Calculated properties

Al5As4P (Cm), (010)-oriented surface, film thickness 8.0 Å by HSE06@PBE → theoretical minimum vertical band gap 2.097 eV
N8NbTi7 (C2/m), neutral V_Ti (site 2 of 4), simulation box of 32 atoms by optB88-vdW → density of states within about 0.4 eV of the Fermi energy 0.386 states/eV per atom
GePt6Si7Ti2 (Cm), mid pair by PET-OMat-S (machine-learned potential) → pairwise interaction energy ΔE_int (positive = repulsive) 0.056 eV
Fe4Ni3 (C2/m) by MACE-MPA-0 (machine-learned potential) → enthalpy of formation 0.02 eV atom⁻¹
Li2BaSrH6 (P4/mmm) by GGA-PBEsol → a 3.856 Å, c 7.731 Å
AlZr2 (I4/mcm), neutral N_i, 24-atom simulation cell, Al-rich chemical potentials by GGA-PBE → defect formation energy -2.72 eV
CrFeTe2 (Imm2) by GGA-PBE → net spin moment 1.52 μB per atom
CGe4Si7 (Cm), Ga_Ge (next to 2 Ge and 2 Si), 8.33% Ga doping by GGA-PBEsol → density of states within about 0.4 eV of the Fermi energy 0.132 states/eV per atom
rhombohedral Bi (R-3m), (11-20) surface, 4.6 Å film by LDA → surface energy γ 0.41 J m⁻² [measured: Bi (phase not stated): mean surface energy 0.55 J/m² (523 K, approximate value)]
PbO (Pmn21), sheet, 3 layers by rev-vdW-DF2 → EA 2.89 eV
CNTi2 (P-3m1), (10-10)-oriented surface, film thickness 7.8 Å by GGA-PBE → average distance from each atom to its closest neighbor 2.084 Å, slab thickness between the outermost nuclei 6.353 Å, minimum interatomic distance 2.047 Å
IrO4Ti (Cmmm), (100)-oriented surface, film thickness 12.7 Å by GGA-PBE (remark: doubtful: it includes the strain energy of another functional's geometry) → surface energy γ 1.26 J m⁻²
AlGaSb2 (P3m1), (11-20)-oriented surface, film thickness 6.6 Å by PBE0@PBE → theoretical energy band gap 1.61 eV
TeZn, (10-10) surface slab, approximately 11 Å thick by LDA → EA 4.03 eV
Ge2NiPt (P21/c), (010)-oriented surface, film thickness 11.9 Å by GGA-PBE (remark: doubtful: it includes the strain energy of another functional's geometry) → surface energy γ 0.95 J m⁻²
Si (P-1), P_Si (site 1 of 4), site fraction 1/32 by r²SCAN → theoretical energy separation between the highest filled and lowest empty states 0.000 eV